DFT results

compound & space group & system & theory & result \\
\hline
Sn$_6$AuAg$_2$Ni$_3$Pd$_3$ & R3 & +1% equibiaxial strain in (10-10) & PET-OMAD-S (machine-learned potential) & mean atomic volume 18 A^3/atom \\
Ga$_5$InB$_2$As$_8$ & R3m & - & PET-OMat-S (machine-learned potential) & heat of formation -0.1 eV/atom \\
HfWTi$_3$C$_5$ (hafnium tungsten titanium carbide) & R3m & - & PET-MAD-S 1.6 (machine-learned potential) & bulk modulus B 237 GPa \\
MgIrRhAl & F-43m & +2% biaxial strain in the (001) plane & optB88-vdW & density of electronic states g(E) within roughly 0.2 eV on either side of the Fermi level 0.285 states/eV per atom; average Fermi velocity 8.806 10⁵ m/s; ΔE vs. the undeformed cell 10.82 meV per atom; mean biaxial stress (tension positive) 5.824 GPa \\